First-principles data

Crystal & Symmetry & Method & Result \\
\hline
K$_{5}$LiBi$_{2}$ & P6$_{3}$/mmc & r²SCAN+rVV10 & mean Bader charge (K) 0.71 e; mean Bader charge (Li) 0.83 e; mean Bader charge (Bi) -2.20 e \\
NaAlAs$_{2}$O$_{7}$ & P2$_{1}$/c & DFT-r2SCAN & mean Bader charge (Na) 0.90 e; mean Bader charge (Al) 2.62 e; mean Bader charge (As) 2.87 e; mean Bader charge (O) -1.32 e \\
MgZnSnO$_{4}$ & Imma & DFT-r2SCAN & mean Bader charge (Mg) 1.75 e; mean Bader charge (Zn) 1.34 e; mean Bader charge (Sn) 2.51 e; mean Bader charge (O) -1.40 e \\
La$_{2}$Ir$_{12}$P$_{7}$ & P$\bar{6}$ & DFT-r2SCAN & mean Bader charge (La) 1.61 e; mean Bader charge (Ir) -0.30 e; mean Bader charge (P) 0.06 e \\
Ta$_{4}$V$_{2}$C$_{3}$As$_{3}$ & C2/c & DFT-r2SCAN & mean Bader charge (Ta) 1.66 e; mean Bader charge (V) 1.30 e; mean Bader charge (C) -1.95 e; mean Bader charge (As) -1.13 e \\
NiPtO$_{2}$ & R$\bar{3}$m & r²SCAN+U & mean Bader charge (Ni) 1.39 e; mean Bader charge (Pt) 0.62 e; mean Bader charge (O) -1.01 e \\
La$_{4}$Y$_{5}$ & I4/mmm & DFT-r2SCAN & mean Bader charge (La) -0.09 e; mean Bader charge (Y) 0.10 e \\
CaAg4Al8Si & P4mm & DFT-r2SCAN & mean Bader charge (Ca) 1.41 e; mean Bader charge (Ag) -2.65 e; mean Bader charge (Al) 1.41 e; mean Bader charge (Si) -2.13 e \\
Ti$_{4}$Ta$_{2}$C$_{5}$ & C2/m & DFT-r2SCAN & mean Bader charge (Ti) 1.62 e; mean Bader charge (Ta) 1.70 e; mean Bader charge (C) -1.98 e \\
MgScInS$_{4}$ & Imma & DFT-r2SCAN & mean Bader charge (Mg) 1.71 e; mean Bader charge (Sc) 1.91 e; mean Bader charge (In) 1.41 e; mean Bader charge (S) -1.25 e \\
Cs$_{2}$MnV$_{2}$O$_{6}$Br$_{2}$ & Cmm2 & r²SCAN+U & mean Bader charge (Cs) 0.89 e; mean Bader charge (Mn) 1.48 e; mean Bader charge (V) 2.27 e; mean Bader charge (O) -1.05 e; mean Bader charge (Br) -0.76 e \\
C$_{11}$H$_{5}$AuCl$_{2}$F$_{5}$N & P$\bar{1}$ & r²SCAN+rVV10 & mean Bader charge (N) -1.29 e; mean Bader charge (H) 0.11 e; mean Bader charge (Au) 0.82 e; mean Bader charge (C) 0.37 e; mean Bader charge (Cl) -0.40 e; mean Bader charge (F) -0.67 e \\